Crystal	Space group	System	Theory	Remark	Result	observed
HfTiN2	P4/mmm	(110) surface, 8.8 Å film	PBE	-	density of states within about 0.2 eV of the Fermi level 0.506 states/eV per atom	-
Ni	-	-	PBEsol	-	density of states within about 0.2 eV of the Fermi level 1.634 states/eV per atom; mean Fermi velocity 2.912 10⁵ m/s; spin polarisation near the Fermi level -79.17 %; largest spin moment on one atom 0.659 μB	ordered moment 0.6 μB (fcc, for Ni, 0 K, neutron diffraction)
Al5In2	C2/m, No. 12	-	LDA	-	density of states within about 0.2 eV of the Fermi level 0.396 states/eV per atom	-
WC-type NNb	-	(11-20)-oriented surface, slab thickness = 4.4 Å	PBE	-	density of states within about 0.2 eV of the Fermi level 0.906 states/eV per atom	-
InSn	P63/mmc, No. 194	(10-10)-oriented surface, slab thickness = 8.0 Å	r2SCAN	-	density of states within about 0.2 eV of the Fermi level 0.565 states/eV per atom	-
CN2Ti3	P-3m1, No. 164	(10-10)-oriented surface, slab thickness = 10.5 Å	PBEsol	-	density of states within about 0.2 eV of the Fermi level 0.410 states/eV per atom	-
AuMg3	P63/mmc, No. 194	(0001)-oriented surface, slab thickness = 12.8 Å	PBE	doubtful	density of states within about 0.2 eV of the Fermi level 0.345 states/eV per atom	-
D022 Al3Ta	-	(100)-oriented surface, slab thickness = 9.7 Å	rSCAN	-	density of states within about 0.2 eV of the Fermi level 0.408 states/eV per atom	-